Computed values

compound; system; method; remark; result
amorphous Al2O3 with 7.2 OH per 100 Å² of surface; "reaction MoCl5 → MoCl4* + Cl* at a full inhibitor layer of acetic acid (bound by AcOH + OH* → C2H3O2* + H2O; 5.4 per nm²), less one molecule per cell,, lateral cell area: 1.11 nm²"; r²SCAN+rVV10; "not checked against measurements; a structure isn't fully relaxed; from a constrained structure, not a true saddle; one patch of a glass that a learned potential made; the reference layer relaxed to a lower form; the slab has a lower form"; "TS energy relative to separated reactants 1.45 eV; activation energy Ea referenced to the adsorbed state 2.71 eV; ΔE‡ shift of the TS level by the inhibitor (inhibited − uninhibited, best site on each) 3.21 eV"
a-Si3N4 slab terminated by NH2 (4.3 nm⁻²) and NH (4.3 nm⁻²); "reaction N-H* + WCl5 → N-WCl4* + HCl at a full inhibitor layer of acetylacetone (enol) (bound by Hacac + NH2* → C5H7O2* + NH3; 3.4 per nm²), less one molecule per cell,, lateral cell area: 1.16 nm²"; HSE06-D3(BJ)//r²SCAN+rVV10; "not checked against measurements; from a constrained structure, not a true saddle; its edge-sharing tetrahedra may be unusually reactive; one patch of a glass that a learned potential made; the slab has a lower form; the true top may be higher"; "TS energy relative to separated reactants 0.21 eV; activation energy Ea referenced to the adsorbed state 1.86 eV; ΔE‡ shift of the TS level by the inhibitor (inhibited − uninhibited, best site on each) 1.98 eV"
native copper oxide modeled as Cu2O(100) with 5.6 bridging OH nm⁻²; "reaction O-H* + Ru(tmm)(CO)3 → O-Ru(CO)3(tmm·H)* (Ru(tmm)(CO)3 = tricarbonyl(trimethylenemethane)ruthenium) at a full inhibitor layer of bis(dimethylamino)dimethylsilane (bound by SiMe2(NMe2)2 + H* → SiC4H12N* + C2H7N; 1.4 per nm²), lateral cell area: 1.43 nm²"; rev-vdW-DF2//r²SCAN+rVV10; not checked against measurements; "TS energy relative to separated reactants 1.02 eV; activation energy Ea referenced to the adsorbed state 1.51 eV; ΔE‡ shift of the TS level by the inhibitor (inhibited − uninhibited, best site on each) 0.62 eV; reaction energy to the adsorbed products, relative to the separated reactants 0.52 eV"
clean W(110) surface; "reaction Mo(CO)6 → Mo(CO)5* + CO* at a full inhibitor layer of octylphosphonic acid (bound by OctPO3H2 → PC8H18O3* + ½ H2; 5.4 per nm²), less one molecule per cell,, lateral cell area: 1.48 nm²"; rev-vdW-DF2//r²SCAN+rVV10; "not checked against measurements; the inhibitors move aside, over an unknown barrier; the reference layer relaxed to a lower form; the top may be a constrained point on the way into the layer"; "TS energy relative to separated reactants 3.90 eV; ΔE‡ shift of the TS level by the inhibitor (inhibited − uninhibited, best site on each) 8.74 eV"
amorphous SiBCN (hydrogen content 8 at.%, cell composition Si28B24N54C8H10); reaction Si-C + H2 → Si-H + H-C of one molecule with one Si-C bond, one representative site, d(Si–C) = 1.9 Å, attacked Si bound to 3 N + 1 C, leaving C to 2 B + 2 Si, ∠Si–C–X = 99°, 107°, 119°; r²SCAN+rVV10; "barely checked against measurements; the glass is a bond-switching model; other bonds change too; this glass's gap and easiest reactions may be those of defects; probably about 0.2 eV too low, to judge by coupled cluster on molecules"; "transition-state energy relative to the gas-phase molecule and pristine glass 3.38 eV; ETS − E(lowest state of the molecule beside the bond) 3.57 eV"
disordered RuO2 layer on Ru(0001), with 3.8 OH per nm² (a model of ruthenium's native oxide); reaction O-H* + HfCl4 → O-HfCl3* + HCl, lateral cell area: 1.57 nm²; RPBE//r²SCAN+rVV10; "r2SCAN+rVV10 missed its lab check on barriers; a structure isn't fully relaxed; its electronic state is in doubt; one patch of a glass that a learned potential made"; TS energy relative to separated reactants 0.95 eV
methylated silica glass (SiCOH) with three Si atoms for every two methyl groups (simulation cell Si27C18O45H54); reaction Si-CH3 + HBr → Si-Br + CH4 of one molecule with one Si-CH3 bond, one representative site, d(Si–C) = 1.85 Å, attacked Si bound to 3 O + 1 C, leaving C to 3 H + 1 Si, ∠Si–C–X = 108°, 112°, 113°; r²SCAN+rVV10; "barely checked against measurements; the glass is a bond-switching model; probably about 0.2 eV too low, to judge by coupled cluster on molecules; a higher saddle may lie on the way"; "transition-state energy relative to the gas-phase molecule and pristine glass 1.39 eV; ETS − E(lowest state of the molecule beside the bond) 1.74 eV"
a-SiO2 with chemisorbed Mo(NMe2)3 (OH: 4.1 nm⁻², bound through O, formed from Mo(NMe2)4 + O-H* with HNMe2 released); reaction Mo(NMe2)3* + H2 → MoH(NMe2)2* + HNMe2, lateral cell area: 1.45 nm²; HSE06-D3(BJ)//r²SCAN+rVV10; "not checked against measurements; a structure isn't fully relaxed; one patch of a glass that a learned potential made; the slab has a lower form"; "TS energy relative to separated reactants 0.91 eV; overall reaction energy, separated reactants to separated products 0.77 eV; desorption energy of the gaseous by-product 0.56 eV"
clean Ru(0001) surface; "reaction Ru(tmm)(CO)3 → C7H5O3Ru* + H* (by C-H scission; Ru(tmm)(CO)3 = tricarbonyl(trimethylenemethane)ruthenium) at a full inhibitor layer of pyridine (bound by pyridine → pyridine*; 2.5 per nm²), lateral cell area: 1.57 nm²"; r²SCAN+rVV10; "not checked against measurements; an unconfirmed saddle; the inhibitors move aside, over an unknown barrier"; "TS energy relative to separated reactants 0.63 eV; activation energy Ea referenced to the adsorbed state 1.30 eV; ΔE‡ shift of the TS level by the inhibitor (inhibited − uninhibited, best site on each) 4.26 eV"
clean Mo(110) surface; "reaction Hf(NMe2)4 → C8H23HfN4* + H* (by C-H scission; Hf(NMe2)4 = tetrakis(dimethylamido)hafnium) at a full inhibitor layer of aniline (bound by aniline → C6H6N* + ½ H2; 2.6 per nm²), lateral cell area: 1.54 nm²"; r²SCAN+rVV10; not checked against measurements; "TS energy relative to separated reactants 0.81 eV; activation energy Ea referenced to the adsorbed state 1.71 eV; ΔE‡ shift of the TS level by the inhibitor (inhibited − uninhibited, best site on each) 4.06 eV"
clean (100)-oriented TiN surface; "reaction Mo(cht)(CO)3 → C10H7MoO3* + H* (by C-H scission, on the surface's metal atoms; Mo(cht)(CO)3 = tricarbonyl(cycloheptatriene)molybdenum) at a full inhibitor layer of butanal (bound by butanal → C4H7O* + ½ H2; 5.6 per nm²), lateral cell area: 1.78 nm²"; optB88-vdW//r²SCAN+rVV10; "not checked against measurements; a higher saddle may lie on the way"; "TS energy relative to separated reactants 3.12 eV; ΔE‡ shift of the TS level by the inhibitor (inhibited − uninhibited, best site on each) 3.58 eV"
amorphous HfO2 with 6.7 OH per nm²; "reaction HfI4 → HfI4* (between the inhibitors) at a full inhibitor layer of (dimethylamino)trimethylsilane (bound by SiMe3(NMe2) + H* → SiC3H9* + C2H7N; 2.5 per nm²), less one molecule per cell,, 1.19 nm² cell"; HSE06-D3(BJ)//r²SCAN+rVV10; "not checked against measurements; a higher saddle may lie on the way; a lower path may exist; one patch of a glass that a learned potential made; the top may be a constrained point on the way into the layer"; "TS energy relative to separated reactants -1.12 eV; activation energy Ea referenced to the adsorbed state 0.85 eV"
clean Cu(111) surface; "reaction [C4H9S]* + RuCp2 → C5H5* + [C4H9S]Ru(C5H5) (RuCp2 = bis(cyclopentadienyl)ruthenium) at a full inhibitor layer of butanethiol (bound by BuSH → C4H9S* + ½ H2; 6.1 per nm²), less one molecule per cell,, lateral cell area: 1.48 nm²"; rev-vdW-DF2//r²SCAN+rVV10; "not checked against measurements; from a constrained structure, not a true saddle; the products lie above the transition state; the top may be a constrained point on the way into the layer"; TS energy relative to separated reactants 2.32 eV
hydrogenated a-SiC containing 42 atom % H (Si40C44H60 supercell); reaction Si-Si + HF → Si-F + H-Si of one molecule with one Si-Si bond, one site selected for a low-lying transition state, d(Si–Si) = 2.4 Å, attacked Si with 3 C and 1 Si neighbors, leaving Si with 3 C and 1 Si, ∠ at the latter = 96°, 101° and 118° from this bond; rev-vdW-DF2 on r²SCAN+rVV10 geometries; "barely checked against measurements; the glass is a bond-switching model; other bonds change too; probably about 0.2 eV too low, to judge by coupled cluster on molecules"; "transition-state energy relative to the gas-phase molecule and pristine glass 0.70 eV; ETS − E(lowest state of the molecule beside the bond) 1.06 eV"
amorphous In2O3; reaction In-O + H2O → In-OH + H-O of one molecule with one In-O bond, at one 2.07 Å bond picked for a low transition state and for a low product, with the attacked In bonded to 5 O, and the leaving O to 3 In at angles of 90° and 143° to the bond; rev-vdW-DF2 on r²SCAN+rVV10 geometries; "barely checked against measurements; a learned potential made the glass; other bonds change too; probably about 0.2 eV too low, to judge by coupled cluster on molecules; the search is unsure in glasses with a metal; the attacked bond doesn't fully break; a higher saddle may lie on the way"; transition-state energy relative to the gas-phase molecule and pristine glass 0.58 eV